1. Cd2ZnSe3 in I-4m2, +1% biaxial strain in the (001) plane: PET-OMat-S (machine-learned potential) V/N 27.9 Å3/atom